monoclinic hafnium dioxide in No. 14, barium substituting for hafnium complexed with titanium substituting for hafnium, charge -3, spin 1/2, about C1 symmetry, nucleus: O with 3 Hf at 2.00 to 2.18 Å, 2.96 Å from the atom with the most spin / DD-PBE0 on HSE06 geometries / a_iso(¹⁷O) -5.01 MHz / axial component of the ¹⁷O hyperfine tensor, (A∥ − A_iso)/2 -1.22 MHz / nuclear quadrupole coupling constant of ¹⁷O 3.07 MHz / ∫(ρ↑ − ρ↓) dV over the atom's Voronoi cell 0.007 electrons
CdTe (cadmium telluride) in No. 216, interstitial Cu at the Te core of the 30° Shockley partial, dislocation with b = 1/6⟨112⟩ and u = ⟨110⟩ on the (111) slip plane, lowest-energy core found, one defect per 18.5 Å of dislocation / HSE06 on r2SCAN geometries (remark: the same calculation in r2SCAN missed its lab check in Si; includes the potential of a charged line, which depends on the cell) / dislocation binding energy of the defect with charge +1, positive if attractive 1.23 eV
GeO2-covered Ge(001), mean line of the regular Ge atoms inside the Ge in a stack / HSE06 ΔSCF (remark: one small model of the interface) / difference of the Ge 2p binding energy from that of gaseous GeH4 (the solid's counted from the valence band maximum of Ge, and the gas's from the vacuum level) -7.53 eV
dissociation of adsorbed SiH2Cl2 into adsorbed SiHCl2 and H on the Si-terminated C54-TiSi2(111) surface precovered with 4.4 CH3CH(CH3)O/nm², 1.36 nm² surface supercell / RPBE//rev-vdW-DF2 (remark: the surface itself rearranges; the layer rearranges into a lower form than its reference; an adsorbed state may be short-lived; the layer has a lower arrangement that the search missed; counts from the reactant's rearranged layer; the top may be too high, as its layer is in a higher form than the reactant's; the search may have missed a lower arrangement of the layer; getting through the layer probably has a higher barrier; the reactant is unbound in this method, so this means little) / activation energy (E_a) relative to the adsorbed reactant state 2.19 eV
CO2(ads) on CO-precovered Ru(10-15) with a CO areal density of 8.9 × 10^14 cm⁻², 1.35 nm² surface supercell / rev-vdW-DF2 (remark: this method missed its lab check on clean surfaces; the layer rearranges into a higher form than its reference, and a lower one may exist; the search may have missed a lower arrangement of the layer) / adsorption energy E_ads (negative = bound) -0.42 eV / change in E_ads with respect to the pristine surface (positive = less strongly bound) 0.78 eV
ZrO2:Ce (Pca2₁, Ce on 12.5% of cation sites), (001) thin film, -2% epitaxial strain, one Zr28Ce4O64 SQS supercell, lowest unconstrained path found for ferroelectric switching of 32 f.u. / PBEsol (remark: not checked against measurements) / activation barrier for ferroelectric switching 15.1 meV per formula unit
aqueous Ge-O scission with HF as the etching species (Ge(SiH3)3-OH cluster for SiGe), 3 extra explicit H2O, [etchant] = 1 M, direct route, no adduct / LC-ωPBE-D3(BJ)/SMD//B3LYP-D4 (remark: this method missed its lab check) / ΔG‡ at 25 °C (maximum rise in G from the reactants or any prior minimum) 67.2 kJ mol⁻¹ / log₁₀(k_TST/s⁻¹) per bond (25 °C, [etchant] = 1 M) 1.0
gaseous BMe3(thf)⁺, doublet, cation of: trimethyl(tetrahydrofuran)boron / ωB97X-D3(BJ) / zero-point energy 6.371 eV
clean (111) surface of Cu2O following HCl adsorption to a coverage of 7.3 molecules/nm², removal of one surface atom as CuCl(g), surface unit cell of 1.24 nm² / RPBE//r2SCAN+rVV10 (remark: not checked against measurements; a rebuilt layer, which a real surface needn't reach; an upper bound) / minimum removal energy over the sites sampled, any ligands coming from the surface 1.99 eV
InGaZnO4 (IGZO) in No. 10, magnesium substituting for zinc complexed with a zinc vacancy, cation-ordered structure, total magnetic moment 1 μB for q = +1 and 0 μB for q = 0 / r2SCAN (remark: one charge is never the lowest (negative U); the spin is unsure; from an extrapolated curve; such values missed their lab check) / Franck–Condon shift d_FC in charge state +1, from the geometry of charge state 0 0.95 eV / dimensionless Huang–Rhys coupling constant S for the defect relaxing in charge state +1 from its charge 0 geometry 32
amorphous Ga-Zn-O with Ga:Zn = 1:5, Zn atom (bonded to 4 O; 2.80 Å from the defect) at interstitial H (charge -1; as a hydroxyl; nearest metals Ga at 2.4 Å, Zn at 2.4 Å, Zn at 2.8 Å, Zn at 3.0 Å and Zn at 3.1 Å) / r2SCAN (remark: such values missed their lab check; a learned potential made the glass; metals trap two of the electrons, and in HSE06 such forms are almost never as stable as charge +1; includes a lasting rearrangement of the glass) / ⁶⁷Zn quadrupole coupling C_Q (eQV_zz/h) 8.7 MHz / η_Q 0.40
Mg-alloyed rock-salt CaO containing 2 Mg in place of Ca per 16 formula units, one quasi-random cell, stress-free, space group Fmmm, pseudocubic axes a ≤ b ≤ c / LDA (remark: the same calculation in r2SCAN+rVV10 missed its lab check) / ω_soft (E ∥ a) 213 1/cm / frequency of the b-polarised soft phonon 200 1/cm / soft-mode frequency along the c axis 200 1/cm / relative contribution of the soft mode to the lattice dielectric constant along a 0.33 / relative contribution of the soft mode to the lattice dielectric constant along b 0.12 / c-axis soft-mode contribution normalized to the c-axis ionic dielectric constant 0.12
polar Pca2_1 Hf0.5Zr0.5O2(001) slab between the Ti faces of two TiN(111) electrodes shorted together, 8 cation planes thick, ordered alloy, rock-salt TiN strained to fit the film, abrupt single-domain model, polarization counted from cubic fluorite, with Ta in place of all the outermost cations and 1/2 O added for each outermost cation at its top interface, at the top electrode / PBEsol on r2SCAN+rVV10 geometries (remark: the same calculation in r2SCAN+rVV10 missed its lab check; includes any change in the interface's bonding) / change in electron Schottky barrier height on polarization reversal (P away from minus toward the electrode) 0.16 eV
amorphous Ga-Zn-O with Ga:Zn = 1:1, Ga atom (bonded to 4 O; 3.19 Å from the defect) at interstitial H (charge -1; as H on metal; nearest metals Ga at 1.6 Å, Zn at 1.7 Å, Zn at 2.7 Å, Ga at 2.7 Å and Ga at 3.2 Å) / LAK on r2SCAN geometries (remark: such values missed their lab check; a learned potential made the glass; usually not the lowest form at this charge; includes a lasting rearrangement of the glass) / nuclear quadrupole coupling constant C_Q of ⁷¹Ga 14.0 MHz
zinc-blende SiGe, manganese at an interstitial site, an ordered alloy, charge 0, spin 3/2, about C3v symmetry, nucleus: Ge with 4 Si at 2.40 to 2.48 Å and 1 Mn at 2.77 Å, 2.77 Å from the atom with the most spin, mean of 3 alike / DD-PBE0 on HSE06 geometries (remark: the ground state is unsure) / ∫(ρ↑ − ρ↓) dV over the atom's Voronoi cell 0.003 electrons
hydroxylated α-Al2O3(0001), with 15.3 bridging OH per nm², reaction (O)2Al(OiPr)* + H2O → (O)2Al(OH)* + iPrOH (co-reactant's ligand exchange; following O-H* + AlMe2(OiPr) → O-AlMe(OiPr)* + CH4 and then O-H* + O-AlMe(OiPr)* → (O)2Al(OiPr)* + CH4; the grafted Al is bonded to two O and one OH of the surface), 1.37 nm² cell / rev-vdW-DF2//r2SCAN+rVV10 (remark: not checked against measurements) / E_ads of the unreacted molecule (negative = bound) -0.71 eV / energy of reaction between isolated reactants and isolated products 0.12 eV / pre-desorption reaction energy, from separated reactants to adsorbed products -0.01 eV / energy cost of desorbing the gaseous product from the surface 0.13 eV